Calculated properties

H at an interstitial site in low-density amorphous InGaZnO4, ρ = 4.75 g cm⁻³, charge state -1, H bonded to In (1.74 Å), closest O 2.83 Å away from H by r2SCAN (remark: a learned potential made the glass; this method's wavenumbers just missed their lab check) → largest harmonic wavenumber of the hydrogen vibrations 1711 cm^-1, q_Bader(H) -0.36 e
amorphous HfO2 with 6.7 F per nm², reaction Hf* + 4 F* + 2 H(Me2amd)(g) → Hf vacancy + HfF2(Me2amd)2(g) + 2 HF(g) (Me2amd = N,N'-dimethylacetamidinate) at a top Hf atom (originally bonded to 5 F and 1 O), 1.19 nm² cell by r²SCAN+rVV10 (remark: this method missed its lab check on which materials etch; one patch of a glass that a learned potential made; the surface is metastable, as it has a lower form) → overall reaction energy per atom removed 4.96 eV